DFT results

[an optimally tuned hybrid (PBE-based)] Cu₂GeSe₄Sr (P3₁21, trigonal): tuned short-range Hartree–Fock exchange fraction = 33.8 %, second central moment of the Wannier function used in the tuning procedure = 2.39 Å²
[an optimally tuned hybrid (PBE-based)] B₂MgO₆Sn (R-3, rhombohedral): tuned short-range Hartree–Fock exchange fraction = 31.5 %, second central moment of the Wannier function used in the tuning procedure = 0.89 Å²